| Compound | Space group | Method | Lowest zone-centre optic mode frequency (negative when imaginary) [cm⁻¹] |
|---|---|---|---|
| SrCuSn3 | I4mm | HSE | 58.62 |